{"formula": "Ga4Al3P3As4", "sg": "R3m", "case": "neutral P interstitial, 42-atom cell, from the pure elements", "xc": "r²SCAN+rVV10", "formation energy [eV]": 3.21}
{"formula": "Ca3NTe", "sg": "R-3m", "case": "Br_Te center, 1/7 substitution", "xc": "vdW-DF-C09", "density of states within about 0.4 eV of the Fermi level [states/eV per atom]": 0.433}
{"formula": "BaSr3La2O6", "sg": "C2", "xc": "DFT-PBEsol", "density of states within about 0.4 eV of the Fermi level [states/eV per atom]": 0.260, "energy of mixing from Ba2LaO3 and Sr2LaO3 in the Immm structure [meV/atom]": 5.531}
{"formula": "Al5AsInN5", "sg": "Cm", "xc": "DFT-PBEsol", "mean electron effective mass [m_e]": 0.22}